Computed values

BeCu₄Zn₃ (P4/mmm) / DFT (r2SCAN) / rms electron velocity at the Fermi level 11.72 10⁵ m/s / plasma frequency along the a axis 8.66 eV / unscreened plasma frequency along b 8.66 eV / unscreened plasma frequency along c 8.22 eV
Cr₁₁Cs₂Rb₈Te₁₆ (Cm) / hybrid DFT (HSE06) / calculated smallest valence-to-conduction band separation at the same k-point 1.57 eV
MgGa(CN₂)₂(OH) (P1) / r2SCANh / static k value 10
Ba₃O₁₀Ru₂ (P3) / hybrid DFT (HSE06) / calculated smallest valence-to-conduction band separation at the same k-point 2.23 eV
Se₂TaTl₃ (R3m) / r2SCAN+rVV10 / mean atomic volume 26 Å3/atom
HfO₄Sn (P4̄2₁m) / Boltzmann equation in r2SCAN / proportion of κL due to wave-like phonon tunnelling at 300 K (Boltzmann equation, r2SCAN) 1.36 % / ratio of largest to smallest principal lattice thermal conductivity at 300 K from the phonon Boltzmann equation at the r²SCAN level 1.36 / r2SCAN BTE phonon thermal conductivity κph in the direction of poorest heat conduction at 300 K 18.73 W/m·K / mean relative phonon linewidth at 300 K (BTE, r2SCAN) 1.15 % / average lattice thermal conductivity at 300 K (r2SCAN) 21.0 W/m·K
Hf5C4Cl2 (P-3m1) / DFT (r2SCAN) / crystallographic density Dx 10.10 g/cm^3 / energy relative to the most stable decomposition products 22 meV per atom / E_coh per atom 7.24 eV/atom / electronic DOS g(EF) 0.51 per eV per atom
CoNiSi₄ (R3̄m) / phonons alone in r2SCAN, at 300 K / r2SCAN electron mean free path at 300 K, including any spin-orbit correction 23.8 nm / resistivity due to electron-phonon scattering at 300 K 6.42 uOhm cm